| Compound | Symmetry | Case | Method | Result |
|---|---|---|---|---|
| Mo3Ru3Co | R3m | (11-20) surface, 6.7 Å film | PET-OMat-S (machine-learned potential) | surface formation energy 2.44 J/m² |
| Ga5P3As2 | R3m | - | PET-MAD-S 1.6 (machine-learned potential) | cell volume per atom 21.2 Å³/atom |